Computed values

CH2 adsorbed on Co/Si-terminated CoSi2(110) / rev-vdW-DF2 / shortest interfacial C–Si bond, adsorbate C to surface Si: 1.92 Å / internal C-H bond length of the adsorbate: 1.10 Å